DFT results

## tetragonal AlBSb₂ (space group P4̄m2)
DFT (PBE) results
remark: doubtful: the cell and its end members may not have kept one structure
BSb–AlSb mixing energy (F4̄3m endmembers as reference): 185.2 meV atom⁻¹